Calculated properties

tetragonal Al2MgN4Si [#121] by HSE06 => theoretical energy gap 4.48 eV
Rb4Pt3S5 [Fmmm] by HSE06 => theoretical energy gap 1.98 eV